Task: estimate the PBEsol result for Ga2SiSe (I-42d) (+1% biaxial strain in the (100) plane).
Answer: E$_{strain}$ 1.283 meV atom⁻¹ and mean biaxial stress (tension positive) 0.884 GPa

Q: What does LDA give for K2MgSiS4 (I-42m)?
A: The conduction-band effective mass is 0.29 mₑ.

Task: estimate the rSCAN result for NbW$_4$Mo (Amm2).
Answer: electronic density of states near the Fermi level (within about 0.4 eV) 0.422 states/eV per atom

Task: estimate the PET-OMAD-S (machine-learned potential) result for Mg$_2$AgInS$_4$ (Cm).
Answer: polycrystalline shear modulus in the Voigt-Reuss-Hill approximation 15.39 GPa, isotropic Young's modulus in the Voigt–Reuss–Hill (VRH) scheme 42.16 GPa, polycrystalline Poisson's ratio ν (Hill average) 0.369, speed of sound (longitudinal, polycrystalline) 4.553 km s⁻¹, S-wave velocity of the polycrystalline material 2.071 km s⁻¹ and θ$_D$ from the mean sound velocity 244.0 K